Calculated properties

HSE06-D3(BJ)//r²SCAN+rVV10 predicts that the etch step (*O)SiF3 + PF3(g) → *OPF2 + SiF4(g) (PF3 breaking the last Si-O back bond; once the site has reacted with 2 HF) on (101) surface of α-cristobalite SiO2 with a single-silanol density of 4.9 nm⁻² (1.63 nm² surface cell) has a computed electronic gap of the starting thin slab model, counting surface states of 7.74 eV, an E_HOMO − E_vac of the slab before reaction of -9.18 eV, a position of the slab's lowest empty level prior to reaction, with the vacuum level set to zero of -1.44 eV, a computed thin-slab band gap including surface states after the reaction step and removal of any gaseous product of 6.84 eV, a vacuum-referenced energy of the slab's highest occupied state after reaction and desorption of any volatile product of -8.18 eV and a slab LUMO energy vs. vacuum after reaction, with any gas-phase product removed of -1.34 eV. HSE06-D3(BJ)//r²SCAN+rVV10 predicts that the etch step (*Ge)2Si(OH)2 + H2O(g) + H2O(g) → (*Ge)Si(OH)3 + *GeH + H2O(g) (H2O breaking the Si-Ge back bond, with a second H2O as the proton's relay; once the site has reacted with 1 H2O) on hydrogen-passivated Si0.5Ge0.5(100)-2×1 surface with a single H bonded to every dimer atom (site: Si, initial bonds: O 1.64 Å, O 1.65 Å, Ge 2.38 Å, Ge 2.39 Å, bond broken: 2.38 Å, cell area: 1.22 nm²) (remark: its k-points omit Γ, so the gap may be too wide; one random arrangement of the alloy) has a computed electronic gap of the starting thin slab model, counting surface states of 2.05 eV, an E_HOMO − E_vac of the slab before reaction of -5.14 eV, a position of the slab's lowest empty level prior to reaction, with the vacuum level set to zero of -3.09 eV, a computed thin-slab band gap including surface states after the reaction step and removal of any gaseous product of 2.14 eV, a vacuum-referenced energy of the slab's highest occupied state after reaction and desorption of any volatile product of -5.38 eV and a slab LUMO energy vs. vacuum after reaction, with any gas-phase product removed of -3.24 eV. HSE06-D3(BJ)//r²SCAN+rVV10 gives the etch step *ZrF4 + HCl(g) → *ZrF4-Cl + H (on 1 O) (HCl splitting its H-Cl bond) on fluorinated monoclinic ZrO2(-111), with 18.0 F per nm² (at a site with one Zr that starts bonded to O at 1.97, O at 1.99, O at 2.24, F at 2.02, F at 2.07, F at 2.16 and F at 2.36 Å, 1.33 nm² cell) (remark: the surface is metastable, as it has a lower form) a computed electronic gap of the starting thin slab model, counting surface states of 5.85 eV, an E_HOMO − E_vac of the slab before reaction of -10.49 eV and a position of the slab's lowest empty level prior to reaction, with the vacuum level set to zero of -4.64 eV. HSE06-D3(BJ)//r²SCAN+rVV10 gives the reaction Si3H8(g) → Si3H7* + H* (dissociative adsorption) at two bonded surface atoms (bare Si and bare Si) on otherwise H-covered Si(110) (1.25 nm² cell) (remark: its k-points omit Γ, so the gap may be too wide) a computed E_gap (thin slab, incl. surface states, before reaction) of 1.40 eV, an E_HOMO − E_vac of the slab before the reaction step of -5.35 eV, a slab ε_LUMO referenced to the vacuum level (before reaction) of -3.95 eV, a computed E_LUMO − E_HOMO of the thin slab in the TS configuration (surface states counted) of 1.91 eV and a computed E_LUMO − E_HOMO of the thin slab with the products on the surface (surface states counted) of 2.49 eV. HSE06-D3(BJ)//r²SCAN+rVV10 gives the etch step (*N)3Si(NH2) + H2O(g) → (*N)3Si(OH) + NH3(g) (H2O replacing NH2) on NH2/NH-terminated a-Si3N4 (4.3 NH2 nm⁻², 4.3 NH nm⁻²) (at the silicon atom originally bound to nitrogen at 1.73, 1.73, 1.79 and 1.79 Å, with the 1.73 Å bond being cleaved, 1.16 nm² slab model) (remark: one patch of a glass that a learned potential made; one site of one small amorphous model; the surface is metastable, as it has a lower form) a computed electronic gap of the starting thin slab model, counting surface states of 4.34 eV, an E_HOMO − E_vac of the slab before reaction of -5.17 eV and a position of the slab's lowest empty level prior to reaction, with the vacuum level set to zero of -0.83 eV. r²SCAN+rVV10 predicts that the etch step (*Ge)2(*GeH)GeH + H2O(g) → (*Ge)2(*GeH)Ge(OH) + H2(g) (H2O replacing H) on (100) germanium with a 2×1 dimer reconstruction and every dimer atom singly H-terminated (1.28 nm² surface cell) (remark: its k-points omit Γ, so the gap may be too wide) has a computed electronic gap of the starting thin slab model, counting surface states of 1.38 eV, a computed thin-slab energy gap at the reaction saddle point, taking surface states into account of 1.37 eV and a computed thin-slab band gap including surface states after the reaction step and removal of any gaseous product of 1.39 eV. r²SCAN+rVV10 predicts that the etch step COF2(g) → COF (on 1 O and 1 Ti) + F (on 1 Ti) (COF2 breaking its C-F bond) on bare anatase TiO2(101) (1.16 nm² cell) (remark: the saddle covers only a later part of the step) has a computed thin-slab energy gap at the reaction saddle point, taking surface states into account of 2.87 eV. HSE06-D3(BJ)//r²SCAN+rVV10 gives the reaction N2H4(g) → N2H3* + H* (dissociative adsorption; N2H3 goes to the Ga atom and H to the N atom) at two bonded surface atoms (bare Ga and bare N) on clean (11-20) surface of GaN (1.14 nm² supercell) (remark: its k-points omit Γ, so the gap may be too wide) a computed E_gap (thin slab, incl. surface states, before reaction) of 3.96 eV, an E_HOMO − E_vac of the slab before the reaction step of -6.66 eV, a slab ε_LUMO referenced to the vacuum level (before reaction) of -2.70 eV, a computed E_LUMO − E_HOMO of the thin slab in the TS configuration (surface states counted) of 3.34 eV and a computed E_LUMO − E_HOMO of the thin slab with the products on the surface (surface states counted) of 3.27 eV.